Simulation summary

r²SCAN predicts that BaCaPd (P2_1/m) has a bandwidth of hyperbolic dispersion of 0.00 eV and an average interband ε₂ between 800 and 2500 nm of 31.